titanium monoxide [No. 194], Hf$_{Ti}$ center, 1 in 18 by DFT (PBEsol) => lattice constant a 2.757 Å, lattice constant c 5.758 Å, mean distance from the doped site to its 6 nearest neighbours 2.183 Å, change in volume per atom 1.357 %
titanium indium aluminum carbide Ti$_{6}$InAlC$_{2}$ [No. 123] by DFT (PBEsol) => lattice constant a 4.170 Å, lattice constant c 8.332 Å
Cd$_{4}$S$_{2}$SeTe [No. 8] by DFT (r2SCAN) => lattice constant a 15.96 Å, lattice constant b 4.336 Å, lattice constant c 7.468 Å, density 5.232 g/cm³, mean distance to the nearest neighbour 2.607 Å, β of the conventional cell 117.7 °
SnWS$_{3}$Se [No. 156], under -1% of biaxial strain in the (0001) plane by PBE+D3(BJ) => lattice constant a 3.362 Å, lattice constant c 12.12 Å
RuNiSi2 [P21], Zn substituting for Ni, under -2% of biaxial strain in the (001) plane, 1 in 8 by DFT (PBEsol) => lattice constant a 4.467 Å, lattice constant b 4.510 Å, lattice constant c 4.692 Å, mean distance from the doped site to its 13 nearest neighbours 2.642 Å, change in volume per atom 0.843 %
tantalum hemicarbide [No. 166] by DFT (PBEsol) => lattice constant a 3.095 Å, lattice constant c 14.86 Å, density 15.11 g/cm³, mean distance to the nearest neighbour 2.165 Å, shortest distance between two atoms 2.165 Å; vs lab value: Ta2C (phase not stated): density 15.1 g/cm³ (298 K, specific gravity relative to water)
tungsten ruthenium phosphide WRuP$_{2}$ [No. 31] by DFT (PBEsol) => lattice constant a 3.037 Å, lattice constant b 5.799 Å, lattice constant c 6.219 Å
intermetallic TaWMo [No. 42] by DFT (PBEsol) => lattice constant a 3.177 Å, lattice constant b 4.540 Å, lattice constant c 13.42 Å, density 15.81 g/cm³, mean distance to the nearest neighbour 2.714 Å, shortest distance between two atoms 2.690 Å
beryllium sulfide BeS$_{2}$ [No. 66], under +4.5% of biaxial strain in the (001) plane by DFT (PBEsol) => lattice constant a 5.630 Å, lattice constant b 7.823 Å
LaNiBN [No. 129] by DFT (PBE) => lattice constant a 3.749 Å, lattice constant c 7.455 Å, density 7.048 g/cm³, mean distance to the nearest neighbour 1.896 Å, shortest distance between two atoms 1.448 Å; vs lab value: a = 3.725 Å (tetragonal)
gallium aluminum nitride GaAl$_{5}$N$_{6}$ [No. 146], Si$_{Al}$ center (site 3 of 3), 1 in 20 by DFT (PBE) => lattice constant a 5.445 Å, lattice constant c 15.22 Å, mean distance from the doped site to its 4 nearest neighbours 1.791 Å, change in volume per atom 0.405 %
rhodium [No. 63] by DFT (PBE) => lattice constant a 2.722 Å, lattice constant b 4.717 Å, lattice constant c 4.389 Å, density 12.13 g/cm³, mean distance to the nearest neighbour 2.699 Å, mean distance from Rh to its 12 nearest neighbours 2.711 Å; vs lab value: Rh (Fm-3m): density 12.41 g/cm³ (wrought metal)
W$_{2}$Se$_{3}$Te [No. 156] by PBE+D3(BJ) => lattice constant a 3.329 Å, lattice constant c 13.01 Å
HfZrSiGe [Pmn21] by DFT (PBEsol) => lattice constant a 3.825 Å, lattice constant b 6.942 Å, lattice constant c 5.289 Å, density 8.759 g/cm³, mean distance to the nearest neighbour 2.625 Å, shortest distance between two atoms 2.546 Å
intermetallic ScRu [No. 166], under +2% of biaxial strain in the (111) plane by DFT (PBEsol) => lattice constant a 4.571 Å, lattice constant c 5.356 Å
palladium silicide [No. 62] by DFT (r2SCAN) => lattice constant a 6.302 Å, lattice constant b 3.695 Å, lattice constant c 7.320 Å
BaGaBO$_{3}$H$_{2}$ [No. 176] by DFT (PBEsol) => lattice constant a 5.043 Å, lattice constant c 8.636 Å
TiWCS [P-6m2], Br substituting for S (next to 6 W), 1 in 8 by DFT (PBEsol) => lattice constant a 3.169 Å, lattice constant c 11.52 Å, mean distance from the doped site to its 6 nearest neighbours 2.752 Å, change in volume per atom 1.765 %
intermetallic MnAu [No. 221], Cr$_{Mn}$ center, 1 in 16 by DFT (PBEsol) (remark: not the ground state) => lattice constant a 3.149 Å, mean distance from the doped site to its 8 nearest neighbours 2.737 Å, change in volume per atom -0.660 %
SnGeSb$_{4}$Se$_{8}$, Si$_{Sb}$ center (site 3 of 4) in a sheet, 25% Si by DFT (PBEsol) => lattice constant a 3.868 Å, lattice constant b 6.779 Å, height between the outermost atoms 10.41 Å, mean distance from the doped site to its 6 nearest neighbours 2.688 Å, change in area per atom -5.092 %
tin silicide Sn$_{3}$Si$_{5}$ [No. 6], B$_{Si}$ center (site 10 of 10), 10% B by DFT (r2SCAN) => lattice constant a 7.038 Å, lattice constant b 4.023 Å, lattice constant c 13.65 Å, mean distance from the doped site to its 4 nearest neighbours 2.241 Å, change in volume per atom -5.329 %
Al$_{6}$N$_{5}$P [No. 156] by DFT (PBEsol) => lattice constant a 3.204 Å, lattice constant c 15.86 Å
Sn$_{2}$SSe [No. 38] by r2SCAN+rVV10 => lattice constant a 4.155 Å, lattice constant b 4.172 Å, lattice constant c 11.66 Å, density 5.726 g/cm³, mean distance to the nearest neighbour 2.638 Å, mean spacing of the layers 5.829 Å
Ga$_{2}$AlAsSb$_{2}$ [No. 44] by DFT (r2SCAN) => lattice constant a 4.239 Å, lattice constant b 4.247 Å, lattice constant c 17.91 Å, density 4.994 g/cm³, mean distance to the nearest neighbour 2.572 Å, shortest distance between two atoms 2.507 Å